DFT results

r²SCAN+rVV10 predicts that Ba1 Ce1 N2 (P63/mmc) has a density of 6.95 g cm⁻³, an E_hull (compound itself excluded from the hull) of -117 meV/atom and a cohesion energy of 5.39 eV per atom.
r2SCAN predicts that Cs3 F8 Nb1 (I-42m) has a density of 4.61 g cm⁻³, an E_hull (compound itself excluded from the hull) of 27 meV/atom and a cohesion energy of 4.56 eV per atom.
LDA gives V2Mo5S13 (R3) a density of 5.05 g cm⁻³ and a DOS(E_F) of 0.07 per eV per atom.
r2SCAN gives delafossite CuGaO2 (R-3m) a density of 6.30 g cm⁻³, an E_hull (compound itself excluded from the hull) of -16 meV/atom and a cohesion energy of 4.61 eV per atom. In experiments on it, the density is 6.034 g/cm³ (X-ray).
r²SCAN+rVV10 gives Ag2 Br3 I1 Zn1 (R-3m) a density of 5.59 g cm⁻³, an E_hull (compound itself excluded from the hull) of 45 meV/atom and a cohesion energy of 2.58 eV per atom.
r²SCAN+rVV10 predicts that Cl6 Na3 Y1 (Fddd) has a density of 2.38 g cm⁻³ and a cohesion energy of 3.92 eV per atom.
PBE gives PdCu7 (Im-3m) a density of 9.13 g cm⁻³, an E_hull (compound itself excluded from the hull) of 48 meV/atom, a cohesion energy of 3.55 eV per atom and a DOS(E_F) of 0.37 per eV per atom.
r²SCAN+rVV10 predicts that LiNiIn2 (Fm-3m) has a density of 7.75 g cm⁻³, an E_hull (compound itself excluded from the hull) of 15 meV/atom, a cohesion energy of 3.23 eV per atom and a DOS(E_F) of 0.24 per eV per atom.
r²SCAN+rVV10 predicts that As1 Ba1 I1 O2 (Cmcm) has a density of 5.31 g cm⁻³, an E_hull (compound itself excluded from the hull) of 101 meV/atom and a cohesion energy of 4.43 eV per atom.
r2SCAN gives Li1 Pd2 Y1 (Fm-3m) a density of 7.09 g cm⁻³, a cohesion energy of 4.14 eV per atom and a DOS(E_F) of 0.38 per eV per atom.
r2SCAN gives Ac1 Li2 Sn1 (Fm-3m) a density of 6.31 g cm⁻³, an E_hull (compound itself excluded from the hull) of 101 meV/atom, a cohesion energy of 2.95 eV per atom and a DOS(E_F) of 0.32 per eV per atom.
r²SCAN+rVV10 predicts that CsYCdTe3 (Cmcm) has a density of 5.37 g cm⁻³, an E_hull (compound itself excluded from the hull) of -20 meV/atom and a cohesion energy of 3.64 eV per atom.